First-principles data

At the r2SCAN level, Zr2Pd2Cu (space group P4/mbm, #127) shows a maximum ρλ over the transport axes of 14.1 ×10⁻¹⁶ Ω m².